Simulation summary

Crystal & Space group & System & Functional & Remark & Result \\
\hline
Ga vacancy near the pseudomorphic Al$_{0.25}$Ga$_{0.75}$N/GaN(0001) interface & - & 1.6 Å into the GaN from interface 2 (N-face (000$\bar{1}$) GaN against Al$_{0.25}$Ga$_{0.75}$N), site bonded to 4 N & TASK & one site in one model; the defect moves or rebonds away from this site; the same calculation in HSE06 missed its lab check & U_eff = E(q+1) + E(q−1) − 2E(q) at q = +3 1.25 eV \\
anosovite-type tantalum(V) nitride & - & cadmium substitutional on tantalum (Cd$_{\mathrm{Ta}}$), 8f position, CN = 6 (N), average neighbour distance 2.09 Å & r2SCAN & this charge state isn't settled & QTAIM charge of the Cd atom with the defect in the +3 charge state 1.15 e; QTAIM charge of the Cd atom with the defect in the 0 charge state 1.21 e; QTAIM charge of the Cd atom with the defect in the -3 charge state 1.19 e \\
bilayer of MoSiGeN4 (N-Si-N-Mo-N-Ge-N from the bottom) on MoSiGeN4 (N-Ge-N-Mo-N-Si-N from the bottom) with its upper layer shifted 1/6 of the cell's long diagonal from AbBcBbA AbBcBbA stacking & - & sites lettered from the bottom, anions in capitals, AbBcBbA BcCaCcB is at 1/3 & r2SCAN+rVV10 & not checked against measurements & relative energy with respect to AbBcBbA BcCaCcB stacking 42.28 meV per unit cell; vertical separation between the closest atomic planes of neighboring layers 3.282 Å; electrostatic potential step Δφ across the slab (vacuum above minus below) 28.8 mV \\
La on Si's site near the interface of SiO2 on Si0.75Ge0.25(001) strained to Si & - & 1.7 Å into the amorphous SiO2 from interface 1, at a site bonded to 4 O, Fermi level at the VBM of Si0.75Ge0.25, against double hcp La and Si & HSE06 & one site in one model; a hybrid's energy for a metal is a doubtful reference; not checked against measurements & ΔH$_{f}$ (q = -1) 0.36 eV \\
hafnium oxide (HfO$_{2}$) & No. 29 & silicon–scandium complex (Si$_{\mathrm{Hf}}$–Sc$_{\mathrm{Hf}}$), charge 0, spin 1/2, about C1 symmetry, nucleus: Sc with 7 O at 2.03 to 2.57 Å, part of the defect, 2.57 Å from the atom with the most spin & r2SCAN on HSE06 geometries & a lower, rearranged state exists; the electron may be partly the host's own & local spin population from Voronoi analysis -0.002 electrons \\
a single Ag adatom at an A step (with a square microfacet) of Ru(0001) & - & - & transition-state theory on r2SCAN+rVV10 with PBEsol's prefactor & this method missed its lab check on barriers; the slab's magnetism may be an artefact; only a scale, as the barrier is under 3 kT & terrace hopping rate per path at 25 °C 6.4e+10 s⁻¹; terrace hopping rate per path at 100 °C 1.1e+11 s⁻¹; terrace hopping rate per path at 250 °C 2.2e+11 s⁻¹; terrace hopping rate per path at 400 °C 3.2e+11 s⁻¹ \\
Cu substituting for Si at the coincidence interface of tetragonal WSi2(110) with Ti-terminated TiN(111) & - & one solute atom per 0.71 nm², matched at 4:9 surface cells, rotated by 0.2°, TiN strained by 1.2% and 0.4% & PBEsol & the same calculation in r2SCAN missed its lab check; an idealized interface, with no sites tried inside the TiN; the conductor would break within itself first & effect of solute on work of separation, per solute atom, Rice-Wang (positive = cohesion-enhancing, negative = embrittling), TiN-side fracture surface carrying the solute 0.83 eV \\
amorphous InGaZnO_x (In/Ga/Zn molar ratio 1/2/1) & - & O atom (bonded to 1 In and 2 Ga; 3.01 Å from the defect) at an O vacancy holding two H (charge +2; as one H on metal and a hydroxyl; the missing O was bonded to 1 In, 1 Ga and 1 Zn; nearest metals Zn at 1.9 Å, Ga at 2.1 Å, In at 2.9 Å, Ga at 3.3 Å and Ga at 3.3 Å) & r2SCAN & such values missed their lab check; a learned potential made the glass & C_Q (e²qQ/h) of ¹⁷O 6.27 MHz; asymmetry parameter of the nuclear quadrupole interaction 0.15 \\
alpha-alumina & - & hydrogen–hafnium complex (H$_{\mathrm{i}}$–Hf$_{\mathrm{Al}}$), charge -1, spin 1/2, about C1 symmetry, nucleus: Al with 6 O at 1.83 to 2.00 Å, 2.89 Å from the atom with the most spin & r2SCAN on HSE06 geometries & the isotropic part lacks core polarization & isotropic component of the aluminum-27 hyperfine interaction 20.9 MHz; ²⁷Al dipolar hyperfine coupling b (A$_{∥}$ = a$_{iso}$ + 2b) 0.47 MHz \\
amorphous Ga-Zn-O with Ga:Zn = 1:5 & - & O atom (bonded to 4 Zn; 3.02 Å from the defect) at an O vacancy holding one H (charge -1; as H on metal; the missing O was bonded to 5 Zn; nearest metals Zn at 2.0 Å, Zn at 2.0 Å, Zn at 2.2 Å, Zn at 2.4 Å and Zn at 2.5 Å) & r2SCAN & not checked against measurements; a learned potential made the glass; it may ionize in a larger cell; metals trap two of the electrons, and in HSE06 such forms are almost never as stable as charge +1; without the cell's charged background, about 0.2 eV higher per unit of positive charge; with the core hole its sign may differ & O 1s binding energy shift without final-state effects, relative to the O average in the defect-free film 0.12 eV; initial-state contribution to the O 1s binding energy shift, referenced to the same atom with no defect present -0.06 eV \\
bare Pt(111) substrate & - & ordered monolayer of the phosphonic acid C12H27O3P (R-PO(OH)2 → RPO3* + H2, R = dodecyl), 5 molecules/nm², 1 per cell & rev-vdW-DF2 & this kind of calculation missed its lab check & height of the monolayer's topmost atom above that of the uncoated surface, excluding hydrogen atoms 15.8 Å \\
reaction Ir(C2H4)2(Cp)* → Ir(cyclo[CCHCHCHCH])(C2H4)2* + H* on Ir(111) precovered with 5.6 CO per nm² & - & A = 1.61 nm² & harmonic transition-state theory on optB88-vdW//rev-vdW-DF2 & the same calculation in rev-vdW-DF2 missed its lab check on clean surfaces' barriers; any barrier to entering the layer is left out; may be too fast, as any rise to the separated fragments isn't counted & common logarithm of the reaction probability per surface collision from the gas phase at 300 °C, layer blocking not included 0.0 \\
4H-silicon carbide & - & lanthanum substitutional on carbon (La$_{\mathrm{C}}$), 4H stacking, hexagonal C position, Q = +3, La relaxed off-centre, free-carrier scattering not included, orientation-averaged & HSE06 (partly with r2SCAN force constants) + T-matrix and Boltzmann transport & the same calculation in r2SCAN missed its lab check on dopants that give free carriers; the defect's scattering is probably a little low; from a small supercell, whose images affect the defect strongly & κ$_{L}$ at room temperature with 1 × 10¹⁷ defects/cm³ 466 W/m-K; lattice thermal conductivity (LTC) with 1 × 10^18 defects/cm^3 at room temperature 424 W/m-K; lattice thermal conductivity at room temperature for a defect concentration of 1 × 10¹⁹ cm⁻³ 277 W/m-K; lattice heat conductivity for 1 × 10²⁰ defects per cubic centimetre at room temperature 104 W/m-K \\
amorphous InGaZnO_x (In/Ga/Zn molar ratio 5/1/6) & - & O atom (bonded to 1 In and 3 Zn; to 1 In and 2 Zn without the defect; 3.93 Å from the defect) at interstitial H (charge +1; as a hydroxyl; nearest metals Zn at 2.2 Å, In at 2.5 Å, Zn at 2.5 Å, In at 2.5 Å and In at 2.6 Å) & LAK on r2SCAN geometries & such values missed their lab check; a learned potential made the glass & C_Q (e²qQ/h) of ¹⁷O -3.01 MHz \\
amorphous SiO2 with 4.1 OH per nm² & - & C atom (in C3H7O2V; bonded to 3 H and C; one of 2 alike) of the adsorbed product of the step O-H* + O-VO(OiPr)2* → (O)2VO(OiPr)* + iPrOH (earlier: VO(OiPr)3 binds at O-H and loses OiPr as iPrOH), coverage 0.69 per nm² & HSE06 ΔSCF on r2SCAN+rVV10 geometries & its lab check passed, but had no case like this; one small patch, and a learned potential made the glass; the surface is metastable, as it has a lower form; the product may have lower forms & C 1s binding energy (referenced to the vacuum level of the adsorbate-free surface, calibrated to one measured line) 290.47 eV \\
amorphous In-Ga-O with In:Ga = 3:1 & - & In atom (bonded to 6 O; 3.51 Å from the defect) at interstitial H (charge -1; as a hydroxyl; nearest metals In at 2.5 Å, In at 2.5 Å, In at 2.6 Å, In at 2.8 Å and In at 3.2 Å) & LAK on r2SCAN geometries & such values missed their lab check, which had only other elements; a learned potential made the glass; metals trap two of the electrons, and in HSE06 such forms are almost never as stable as charge +1; includes a lasting rearrangement of the glass; the sign means little, as η is near 1 & ¹¹⁵In nuclear quadrupole coupling constant (C_Q) 149 MHz \\
dissociation of Zn(Me-amd)(C$_{2}$H$_{5}$)* into Zn(Me-amd)* and C$_{2}$H$_{5}$* on Ni(111) & - & Me-amd: N,N'-dimethylacetamidinate & optB88-vdW//rev-vdW-DF2 & this method puts whole depositions too far uphill & reaction energy with each species adsorbed separately 0.16 eV \\
reaction SiHCl$_{3}$* → SiHCl$_{2}$* + Cl* on Si-terminated NbSi$_{2}$(10$\bar{1}$2) precovered with 3.9 N(CH$_{3}$)$_{2}$ per nm² & - & A = 1.53 nm² & RPBE//rev-vdW-DF2 & not checked against measurements; the surface itself rearranges; the layer rearranges into a higher form than its reference, and a lower one may exist & reaction energy with each species adsorbed separately 1.31 eV \\
freestanding HfO$_{2}$ membrane with (010) faces and 6 cation layers, derived from the polar oIII polymorph (Pca2_1) & - & polar axis c, 2×1 cell, bare, doped with 2 La for Hf and 1 O vacancy per 53 Å² cell, dopants in the outermost cation layer at the face with the higher vacuum level before doping & LDA on r2SCAN+rVV10 geometries & the same calculation in r2SCAN+rVV10 missed its lab check; includes a lasting rearrangement of the host; includes the doped film's leaving its phase with the dopants in the middle & segregation energy, E(La at site) − E(La at slab centre) -0.377 eV per La \\
monoclinic ZrO2 & P21/c & Cl on O's site next to Nb on Zr's site, charge 0, spin 1, on the O site with 3 Zr at a mean 2.09 Å, about C1 symmetry, nucleus: Cl with 1 Nb at 2.36 Å, 2 Zr at 2.44 to 2.62 Å and 3 O at 2.65 to 2.71 Å, part of the defect, 2.36 Å from the atom with the most spin & DD-PBE0 on HSE06 geometries & - & eQV_zz/h for ³⁵Cl 10.7 MHz; local spin population from Voronoi analysis 0.054 electrons \\
bond scission in Ti(CH$_{3}$)Cl$_{3}$* to give TiCl$_{3}$* and CH$_{3}$* on Al-terminated Al$_{3}$Ti(110) with a pre-existing C adlayer of 10.7 atoms per nm² & - & A = 1.4 nm² & r2SCAN+rVV10//rev-vdW-DF2 & the same calculation in rev-vdW-DF2 missed its lab check on clean surfaces' barriers; the surface itself rearranges; the layer rearranges into a lower form than its reference; an adsorbed state may be short-lived; it may split as it lands; the layer has a lower arrangement that the search missed; counts from the reactant's rearranged layer; the top may be too high, as its layer is in a higher form than the reactant's; may include a further rebuilding of the surface & activation energy (E$_{a}$) relative to the adsorbed reactant state 0.66 eV \\
subsurface interstitial F under the Ru/Si-terminated CsCl-type RuSi(110) surface & - & 1.4 F atoms/nm², most stable site up to 2.15 Å deep & rev-vdW-DF2 & a host atom moved far off its site; metastable, as a structure with a displaced host atom lies lower & vertical position of F above the clean surface's outermost atoms -2.15 Å; shortest d(F–Si) 1.64 Å; QTAIM charge of F -0.90 e \\
diamond (carbon) & - & germanium–boron complex (Ge$_{\mathrm{C}}$–B$_{\mathrm{C}}$), charge 0, spin 1/2, about C3v symmetry, nucleus: C with 1 B at 1.54 Å and 3 C at 1.54 Å, 1.54 Å from the atom with the most spin, mean of 3 alike & r2SCAN on HSE06 geometries & - & local spin population from Voronoi analysis 0.032 electrons \\
Si vacancy with 3 N in place of 3 C beside it near the interface of nitrided SiO2 on the polar faces of 4H-SiC & - & interface 1 of nitrided SiO$_{2}$ on Si-face 4H-SiC (0001), 3.2 Å into the 4H-SiC & HSE06 & one site in one model; the defect moves or rebonds away from this site; its rebonding leaves an atom further out short of a bond; not checked against measurements & passivation reaction energy (negative if exothermic) exchanging atoms with N2 molecules and graphite (Fermi level at mid-gap of 4H-SiC) -8.76 eV \\